Calculated properties

1. gamma-LiFeO2, ion: Li, by: vacancy, directions: 1: r2SCAN+U (on a learned potential's structures, which DFT didn't relax again where its forces were small, with any size correction from that potential's own relaxations) lithium vacancy migration energy 0.88 eV